{"compound": "orthorhombic MnPt2Zn", "space_group": "#47", "method": "r2SCAN meta-GGA", "sizes of spin moments (with spin-orbit coupling, Mn) [μB]": 4.00}
{"compound": "monoclinic Ag2ReCl7", "space_group": "#15", "method": "r²SCAN+rVV10", "sizes of spin moments (with spin-orbit coupling, Re) [μB]": 1.36, "net spin moment (with spin-orbit coupling) [μB per formula unit]": 1.95}
{"compound": "tetragonal Hf4NiIr3", "space_group": "#139", "method": "r2SCAN meta-GGA", "sizes of spin moments (with spin-orbit coupling, Ni) [μB]": 0.27, "net spin moment (with spin-orbit coupling) [μB per formula unit]": 0.30}
{"compound": "triclinic Ac3PdO6", "space_group": "#2", "method": "r2SCAN meta-GGA", "sizes of spin moments (with spin-orbit coupling, Pd) [μB]": 0.39}
{"compound": "cubic LiGdPtSn", "space_group": "#216", "method": "r2SCAN meta-GGA", "sizes of spin moments (with spin-orbit coupling, Gd) [μB]": 7.05}
{"compound": "monoclinic K2AcNpS4", "space_group": "#10", "method": "r²SCAN+rVV10", "sizes of spin moments (with spin-orbit coupling, Np) [μB]": 3.55}
{"compound": "monoclinic Pu3Ga4Al7", "space_group": "#12", "method": "r2SCAN meta-GGA", "sizes of spin moments (with spin-orbit coupling, Pu) [μB]": 4.86}
{"compound": "rhombohedral Na4Np3TiS8", "space_group": "#166", "method": "r2SCAN meta-GGA", "sizes of spin moments (with spin-orbit coupling, Np) [μB]": 3.41, "sizes of spin moments (with spin-orbit coupling, Ti) [μB]": 1.08, "net spin moment (with spin-orbit coupling) [μB per formula unit]": 12.62}